Calculated properties

* Mg2InAl3O8 [Cm, no. 8], (100) plane strained biaxially by -0.8%: GGA-PBEsol average electron effective mass 0.33 mₑ